Simulation summary

With r²SCAN, we obtain for calcium beryllium phosphide (CaBe₂P₂) (P3̄m1) a D_calc of 2.49 g/cm3 and a cohesion energy of 4.15 eV atom⁻¹.